First-principles data

Ga$_{5}$AlAs$_{5}$Sb in Pm, zinc-on-aluminum substitution (Zn$_{\mathrm{Al}}$), substitution level 1/4 by DFT-HSE06 -> ΔE$_{sub}$ 1.03 eV
Ga2S3, Co substituting for Ga (6-fold site) in a sheet, 1 in 16 by MACE-MPA-0 (machine-learned potential) -> ΔE$_{sub}$ 1.04 eV
Ru$_{2}$PtAl$_{3}$ in Cmmm, zinc-on-aluminum substitution (Zn$_{\mathrm{Al}}$) (14-fold site), substitution level 1/12 by MACE-MPA-0 (machine-learned potential) -> ΔE$_{sub}$ 1.48 eV
Co5NiS8 in F-43m, Cu substituting for Ni, 1 in 4 by DFT-HSE06 (remark: doubtful: the cells may be in different spin or electronic states, so their differences needn't come from the stated change) -> ΔE$_{sub}$ -0.72 eV